amorphous InGaZnO4 (cooled at 3 K/ps), O atom (bonded to 2 In, 1 Ga and 1 Zn; 3.57 Å from the defect) at an O vacancy holding two H (charge +2; as one H on metal and a hydroxyl; the missing O was bonded to 1 In, 1 Ga and 1 Zn; nearest metals In at 2.0 Å, Ga at 2.0 Å, Zn at 2.5 Å, Zn at 2.9 Å and Ga at 2.9 Å) by HSE06 on r2SCAN geometries (remark: such values missed their lab check; a learned potential made the glass; the sign means little, as η is near 1) => quadrupole coupling C_Q of ¹⁷O -2.34 MHz
In-Ga-Zn oxide (amorphous, 2:1:2 metal atomic ratio), O atom (bonded to 2 In and 1 Zn; 3.80 Å from the defect) at interstitial H (charge -1; as a hydroxyl; nearest metals In at 2.6 Å, Zn at 2.7 Å, In at 2.7 Å, In at 2.7 Å and In at 2.8 Å) by r²SCAN (remark: such values missed their lab check; a learned potential made the glass; it may ionize in a larger cell; metals trap two of the electrons, and in HSE06 such forms are almost never as stable as charge +1; includes a lasting rearrangement of the glass; the sign means little, as η is near 1) => quadrupole coupling C_Q of ¹⁷O -4.56 MHz, field-gradient asymmetry η 0.95
In-Ga-Zn oxide (amorphous, 4:2:3 metal atomic ratio), O atom (bonded to 1 In, 1 Ga and 1 Zn at 1.80 to 2.14 Å), melt-quench model no. 1, without defects by r2SCAN with semicore states (remark: such values missed their lab check; a learned potential made the glass) => quadrupole coupling C_Q of ¹⁷O -3.41 MHz
amorphous Ga2O3, O atom (bonded to 3 Ga at 1.83 to 1.89 Å), defect-free, quenched sample 2 by HSE06 on r2SCAN geometries (remark: such values missed their lab check; a learned potential made the glass) => quadrupole coupling C_Q of ¹⁷O 6.09 MHz
In-Ga-Zn oxide (amorphous, 1:1:2 metal atomic ratio), O atom (bonded to 2 In and 1 Zn; 2.84 Å from the defect) at an O vacancy (charge 0; the missing O was bonded to 2 In and 2 Zn; nearest metals Zn at 1.7 Å, In at 2.0 Å, In at 2.1 Å, Zn at 2.4 Å and In at 3.2 Å) by HSE06 on r2SCAN geometries (remark: such values missed their lab check; a learned potential made the glass) => quadrupole coupling C_Q of ¹⁷O 4.27 MHz
amorphous In-Ga-O with In:Ga = 3:1, O atom (bonded to 1 In and 2 Ga; 3.28 Å from the defect) at interstitial H (charge -1; as a hydroxyl; nearest metals In at 2.6 Å, In at 2.6 Å, In at 2.7 Å, Ga at 2.8 Å and Ga at 2.9 Å) by HSE06 on r2SCAN geometries (remark: such values missed their lab check; a learned potential made the glass; it may ionize in a larger cell; metals trap two of the electrons, and in HSE06 such forms are almost never as stable as charge +1) => quadrupole coupling C_Q of ¹⁷O 5.99 MHz
In-Ga-Zn oxide (amorphous, 1:3:6 metal atomic ratio), O atom (bonded to 1 Ga and 3 Zn; 3.41 Å from the defect) at an O vacancy (charge 0; the missing O was bonded to 1 Ga and 3 Zn; nearest metals Zn at 1.4 Å, Zn at 1.6 Å, Zn at 2.0 Å, Ga at 2.5 Å and Zn at 2.9 Å) by HSE06 on r2SCAN geometries (remark: such values missed their lab check; a learned potential made the glass) => quadrupole coupling C_Q of ¹⁷O -2.27 MHz
In-Ga-Zn oxide (amorphous, 2:1:1 metal atomic ratio), O atom (neighbours Zn at 1.95 Å (which has 4 O), Zn at 2.01 Å (4 O), In at 2.04 Å (4 O), Zn at 2.34 Å (5 O); 3.06 Å from the defect) at an O vacancy (charge 0; the missing O was bonded to 3 In and 1 Zn; nearest metals Zn at 1.7 Å, In at 2.1 Å, In at 2.1 Å, In at 2.6 Å and In at 3.5 Å) by r²SCAN (remark: such values missed their lab check; a learned potential made the glass) => quadrupole coupling C_Q of ¹⁷O -2.34 MHz, field-gradient asymmetry η 0.49